Simulation summary

formula  system  method  remark  bond length Cu-O [Å]  bond length Cu-Cl (to the adsorbate) [Å]
bare Cu2O(111)  surface Cu atom (bonded to O, and to Cl of the adsorbate; 0.6 Å below the adsorbate-free surface's top heavy atom) beside reacted HCl (split into Cl (on Cu) and H (on O)), coverage 0.81 per nm²  r2SCAN+rVV10  another termination may be more stable; the surface is metastable, as it has a lower form; includes a rearrangement of the slab; other products may be lower  1.85  2.10